## Ba3Mg7Ag4 in C2/m, #12
DFT-r2SCAN results
ρ × λ (worst axis): 30.5 ×10⁻¹⁶ Ω m²

## C11H12CoN2O4 in P-1, #2
r2SCAN+rVV10 results
magnetic moment per atom: 0.00 μB/atom

## SrY2Ge2 in P4/mbm
DFT-r2SCAN results
ρ × λ (worst axis): 50.9 ×10⁻¹⁶ Ω m²

## Ca3Ag2In in P4/mmm, #123
DFT-r2SCAN results
absorption cross section per unit volume of a small sphere in water from 400 to 700 nm: 36 μm²/μm³
absorption cross section per unit volume of a small sphere in water from 700 to 1350 nm: 5.4 μm²/μm³

## Ba3Cu2Al2F16 in P21, #4
DFT-HSE06 results
largest sphere-integrated Cu moment magnitude: 0.82 μB

## Sc6PtP2Se3 in C2/m, #12
DFT-r2SCAN results
reflectance at a wavelength of 450 nm: 34 %
reflectance at a wavelength of 550 nm: 26 %
reflectance at a wavelength of 633 nm: 29 %
reflectance at a wavelength of 650 nm: 29 %

## V6PdGa in Pm-3, #200
DFT-r2SCAN results
ε″ (interband, 0.5 eV): 96
ε″ (interband, 0.75 eV): 62
ε″ (interband, 1 eV): 56
ε″ (interband, 1.25 eV): 51
ε″ (interband, 1.5 eV): 45
ε″ (interband, 2 eV): 31

## I2BrCl in Cmc21, #36
r2SCAN + spin-orbit coupling results
magnitude of the valence-band spin splitting: 140 meV
conduction band spin-splitting energy: 61 meV